First-principles data

(100) LaScTe surface in No. 129, film thickness 11.1 Å by DFT-PBE -> specific surface energy 0.8 J/m²
Ta2NbC3 in P-3m1, (10-10) surface, 5.5 Å film by DFT (r2SCAN) -> specific surface energy 3.4 J/m²
(010) ordered W0.25Mo0.75 surface in No. 71, film thickness 8.9 Å by DFT-PBE (remark: doubtful: it includes the strain energy of another functional's geometry) -> specific surface energy 3.1 J/m²
Ag2CuSn in P21/m, (100) surface, 4.9 Å film by DFT-PBEsol -> specific surface energy 0.8 J/m²
(001) WMo2 surface in No. 69, film thickness 13.3 Å by DFT-PBEsol -> specific surface energy 3.2 J/m²
(001) tetragonal magnesium fluoride surface, film thickness 13.7 Å by DFT-PBEsol -> specific surface energy 1.0 J/m²
(010) marcasite chromium diantimonide surface, film thickness 6.8 Å by MACE-MPA-0 (machine-learned potential) -> specific surface energy 0.7 J/m²
(100) ordered PtGe0.5Si0.5 surface in No. 31, film thickness 3.7 Å by DFT-PBE -> specific surface energy 0.9 J/m²
(001) ordered Mg0.6Zn0.4O surface in No. 71, film thickness 7.5 Å by MACE-MPA-0 (machine-learned potential) -> specific surface energy 2.0 J/m²
(10-10) KMgSb surface in No. 186, film thickness 4.2 Å by PBE+D3(BJ) (remark: doubtful: it includes the strain energy of another functional's geometry) -> specific surface energy 0.5 J/m²
(11-20) ordered Mg0.5Zn0.5O surface in No. 160, film thickness 4.9 Å by PBEsol+D3 (remark: doubtful: it includes the strain energy of another functional's geometry) -> specific surface energy 1.6 J/m²
GaAlNAs in R3m, (11-20) surface, 7.2 Å film by MACE-MPA-0 (machine-learned potential) -> specific surface energy 0.3 J/m²
(001) E-phase TiNiSi surface, film thickness 10.5 Å by MACE-MPA-0 (machine-learned potential) -> specific surface energy 2.5 J/m²
ZrO2 in P42/nmc, (100) surface, 5.4 Å film by DFT (LDA) (remark: doubtful: it includes the strain energy of another functional's geometry) -> specific surface energy 2.0 J/m²; vs measured: ZrO2 (tetragonal, P42/nmc): mean surface energy = 0.9 J/m² (powder, nanostructure, surface enthalpy, nanocrystalline, area from XRD crystallite size, oxide melt solution calorimetry)
Ag in R-3m, (0001) surface, 21.3 Å film by SCC-DFTB (tight binding) -> specific surface energy 1.1 J/m²; vs measured: Ag (Fm-3m): mean surface energy = 1.13 J/m²
(110) ThCoGa4 surface in No. 63, film thickness 4.0 Å by MACE-MPA-0 (machine-learned potential) -> specific surface energy 1.1 J/m²